[DFT-r2SCAN] TaWC2 (space group R-3m, no. 166): mean density of states in a window of roughly ±0.2 eV centred on E_F = 0.376 states/eV per atom, mean Fermi speed = 7.434 10⁵ m/s
[DFT-PBEsol] CoPt2NiSi4 (space group Pm): mean density of states in a window of roughly ±0.2 eV centred on E_F = 0.265 states/eV per atom
[DFT (LDA)] Li2NiIn (space group F-43m, no. 216), +2.4% biaxial strain in the (111) plane, other dimensions held: mean density of states in a window of roughly ±0.2 eV centred on E_F = 0.464 states/eV per atom, mean Fermi speed = 6.760 10⁵ m/s, strain energy E_s = 9.240 meV atom⁻¹, half-trace of the in-plane stress tensor (compression negative) = 4.022 GPa
[DFT-PBEsol] Ca2LaCP (space group P4mm, no. 99): mean density of states in a window of roughly ±0.2 eV centred on E_F = 0.113 states/eV per atom
[DFT-PBE] CoAg2Cu (space group Ama2, no. 40), +2% uniaxial strain along [010], other dimensions held: mean density of states in a window of roughly ±0.2 eV centred on E_F = 0.753 states/eV per atom, near-E_F spin polarization = -57.45 %, maximum local spin moment = 1.630 μB
[DFT (LDA)] TiNbI6 (space group Fm-3m, no. 225), at 1 GPa: mean density of states in a window of roughly ±0.2 eV centred on E_F = 0.734 states/eV per atom, maximum local spin moment = 0.239 μB
[vdW-DF] B2 CoGa (space group Pm-3m, no. 221): mean density of states in a window of roughly ±0.2 eV centred on E_F = 0.703 states/eV per atom, mean Fermi speed = 2.499 10⁵ m/s
[DFT-PBEsol] hexagonal Ni2In (space group P63/mmc, no. 194), at 1.5 GPa (remark: doubtful: the average over energy may be far from the value at the Fermi level itself, and can even change the other way): mean density of states in a window of roughly ±0.2 eV centred on E_F = 0.674 states/eV per atom
[WC] NiCuAl2 (space group P2/m, no. 10): mean density of states in a window of roughly ±0.2 eV centred on E_F = 0.360 states/eV per atom, mean Fermi speed = 6.714 10⁵ m/s
[DFT-PBE] Cu4CoNiSn2 (space group Amm2, no. 38), -1.2% uniaxial strain along [001]: mean density of states in a window of roughly ±0.2 eV centred on E_F = 0.573 states/eV per atom, strain energy E_s = 0.954 meV atom⁻¹, uniaxial tensile stress (negative in compression) = -1.583 GPa
[DFT (LDA)] In2O (space group Pn-3m, no. 224): mean density of states in a window of roughly ±0.2 eV centred on E_F = 0.517 states/eV per atom
[DFT-r2SCAN] face-centered cubic Ru: mean density of states in a window of roughly ±0.2 eV centred on E_F = 1.033 states/eV per atom, mean Fermi speed = 7.111 10⁵ m/s, modulus of rigidity (Hill average) = 202.3 GPa, Hill-averaged Young's modulus = 504.7 GPa, elastic stiffness constant C11 = 510.6 GPa, elastic stiffness constant C12 = 244.3 GPa [experiment: Ru (cph, P63/mmc): Young's modulus = 417 GPa; Ru (hcp, P63/mmc): shear modulus = 173 GPa (298 K, annealed)]
[r2SCAN+rVV10+SOC] In5Sn (space group R32), +2% biaxial strain in the (0001) plane, other dimensions held (remark: doubtful: the k-mesh, or the interpolation on it, may be too coarse): mean density of states in a window of roughly ±0.2 eV centred on E_F = 0.483 states/eV per atom
[DFT-PBE] MoSb (space group P63/mmc): mean density of states in a window of roughly ±0.2 eV centred on E_F = 0.657 states/eV per atom
[DFT-PBE] Be (space group P63/mmc, no. 194), -1.6% biaxial strain in the (0001) plane: mean density of states in a window of roughly ±0.2 eV centred on E_F = 0.065 states/eV per atom
[SCAN] TaNb3C2N2 (space group I4/mmm, no. 139): mean density of states in a window of roughly ±0.2 eV centred on E_F = 0.405 states/eV per atom